DFT results

crystal  symmetry  system  theory  remark  result
MgY2Sc  P4mm  neutral Mg interstitial, 32-atom cell, from the pure elements  r²SCAN+SOC  doubtful: it includes the strain energy of another functional's geometry  formation energy E_f 1.6 eV
Cd5B3O9F  Cm  neutral B vacancy (site 2 of 2), 36-atom cell  r²SCAN0  -  computed energy separation between the highest filled and lowest empty states 3.467 eV; net spin magnetisation per cell 1 Bohr magnetons; largest on-site spin moment 0.385 Bohr magnetons